Task: estimate the derived from Eliashberg theory (on r2SCAN's linear response, with PBEsol's spin-orbit correction) result for SiTe2 (space group P-3m1, trigonal).
Answer: thermodynamic critical field at 0 K 34 mT

Q: What does derived from Eliashberg theory (on r2SCAN's linear response, with PBEsol's spin-orbit correction) give for Sc4AsTe3 (space group Cmmm, orthorhombic)?
A: The thermodynamic critical field at 0 K is 0 mT.